DFT results

Task: estimate the r2SCAN result for ZnAu2Ba2 (C2/m) (biaxially strained by -0.8% in the (001) plane).
Answer: longest distance from Ba to its first shell of neighbours 3.574 Å and strain normal to the (001) plane 1.100 %

Q: What does r2SCAN give for InCu2BaSe3S (Cm) (-4.5% strain applied along the [010] axis)?
A: The longest distance from Ba to its first shell of neighbours is 3.524 Å and the mean transverse strain is 2.136 %.

Task: estimate the PBEsol result for Ti3SrBa2O9 (Amm2).
Answer: longest distance from Ba to its first shell of neighbours 2.891 Å

Q: What does HSE06 give for ordered NaBa0.5Sr0.5BO3 (Cm) (biaxially strained by +2% in the (100) plane)?
A: The longest distance from Ba to its first shell of neighbours is 3.480 Å and the strain normal to the (100) plane is -1.241 %.

Q: What does PBEsol give for PtFeBaP2 (F222)?
A: The longest distance from Ba to its first shell of neighbours is 4.296 Å.

Q: What does r2SCAN give for Pb2NiBa (Cmcm) (-1% strain applied along the [100] axis)?
A: The longest distance from Ba to its first shell of neighbours is 3.892 Å and the mean transverse strain is 0.254 %.

Q: What does HSE06 give for Ba4TiRuO8 (Cmmm) (-1% uniaxial strain along [010])?
A: The longest distance from Ba to its first shell of neighbours is 2.855 Å.

Task: estimate the r2SCAN result for Cu2BaO3 (Cmmm) (biaxially strained by -0.5% in the (001) plane).
Answer: longest distance from Ba to its first shell of neighbours 2.797 Å and strain normal to the (001) plane 0.477 %

Q: What does HSE06 give for BaSiP2O8 (C2/m) (-0.8% biaxial strain in the (001) plane)?
A: The longest distance from Ba to its first shell of neighbours is 2.958 Å and the strain normal to the (001) plane is 0.361 %.

Task: estimate the r2SCAN result for Ag3CuBa2O4 (C2/m) (biaxially strained by +2.4% in the (001) plane).
Answer: longest distance from Ba to its first shell of neighbours 3.040 Å and strain normal to the (001) plane -2.373 %

Task: estimate the r2SCAN result for Ba3Sn5 (Cmcm) (+1% biaxial strain in the (001) plane).
Answer: longest distance from Ba to its first shell of neighbours 3.979 Å and strain normal to the (001) plane -0.483 %

Q: What does PBEsol give for ordered Ba0.5Sr0.5ZrO3 (Amm2) (biaxially strained by -2% in the (100) plane)?
A: The longest distance from Ba to its first shell of neighbours is 2.967 Å and the strain normal to the (100) plane is 1.019 %.

Task: estimate the HSE06 result for Sc2Ba2O5 (Pbam) (under an applied pressure of 2 GPa).
Answer: longest distance from Ba to its first shell of neighbours 2.944 Å and change in volume -1.777 %

Task: estimate the r2SCAN result for BaCaPb (Pnma).
Answer: longest distance from Ba to its first shell of neighbours 4.690 Å

Task: estimate the r2SCAN result for BaSiO3 (P212121) (+2.4% biaxial strain in the (001) plane).
Answer: longest distance from Ba to its first shell of neighbours 3.081 Å and strain normal to the (001) plane -1.931 %

Task: estimate the r2SCAN result for orthorhombic BaSi2 (under an applied pressure of 2 GPa).
Answer: longest distance from Ba to its first shell of neighbours 3.733 Å and change in volume -5.143 %

Q: What does r2SCAN give for Bi2SnBa (Cmcm) (biaxially strained by +1% in the (100) plane)?
A: The longest distance from Ba to its first shell of neighbours is 4.407 Å and the strain normal to the (100) plane is -1.407 %.

Q: What does r2SCAN give for BaCaRu2O6 (Pmn21)?
A: The longest distance from Ba to its first shell of neighbours is 3.016 Å.

Task: estimate the r2SCAN result for Ru2BaGe2 (Fddd) (biaxially strained by +3% in the (010) plane).
Answer: longest distance from Ba to its first shell of neighbours 3.792 Å and strain normal to the (010) plane -2.347 %

Task: estimate the HSE06 result for Sn2Ba3O7 (Cmmm) (biaxially strained by -0.8% in the (100) plane).
Answer: longest distance from Ba to its first shell of neighbours 2.927 Å

Q: What does HSE06 give for CaBaNH (P63mc) (-1.2% strain applied along the [0001] axis) (remark: doubtful: two programs disagree under PBEsol)?
A: The longest distance from Ba to its first shell of neighbours is 2.693 Å.

Q: What does HSE06 give for ordered Ba0.5Sr0.5Se0.75Te0.25 (Pmmm) (biaxially strained by +2% in the (001) plane)?
A: The longest distance from Ba to its first shell of neighbours is 3.395 Å and the strain normal to the (001) plane is -1.360 %.

Task: estimate the r2SCAN result for monoclinic BiBaO3 (C2/m) (biaxially strained by +3% in the (001) plane).
Answer: longest distance from Ba to its first shell of neighbours 2.881 Å and strain normal to the (001) plane -2.605 %

Task: estimate the HSE06 result for In2Ba3As2P2 (Cm) (biaxially strained by +0.75% in the (001) plane).
Answer: longest distance from Ba to its first shell of neighbours 3.810 Å

Task: estimate the r2SCAN result for Zn2CuBa (Cmcm).
Answer: longest distance from Ba to its first shell of neighbours 3.160 Å

Task: estimate the r2SCAN result for BaPdF5 (Immm) (-0.5% biaxial strain in the (001) plane).
Answer: longest distance from Ba to its first shell of neighbours 2.584 Å and strain normal to the (001) plane 0.073 %

Task: estimate the r2SCAN result for Ba2Bi2O5 (P21/c) (-0.75% uniaxial strain along [010]).
Answer: longest distance from Ba to its first shell of neighbours 3.228 Å and mean transverse strain 0.381 %

Q: What does HSE06 give for BaGa2B2O7 (Cmcm)?
A: The longest distance from Ba to its first shell of neighbours is 2.745 Å.

Task: estimate the r2SCAN result for BaNb2O6 (Pmma) (-1.6% biaxial strain in the (010) plane).
Answer: longest distance from Ba to its first shell of neighbours 2.800 Å and strain normal to the (010) plane 0.404 %

Task: estimate the HSE06 result for monoclinic TaBiBa2O6 (biaxially strained by -1.5% in the (010) plane).
Answer: longest distance from Ba to its first shell of neighbours 2.787 Å and strain normal to the (010) plane 1.274 %

Task: estimate the r2SCAN result for BaGe3Te4 (Pm) (biaxially strained by +0.75% in the (100) plane).
Answer: longest distance from Ba to its first shell of neighbours 3.709 Å and strain normal to the (100) plane -1.075 %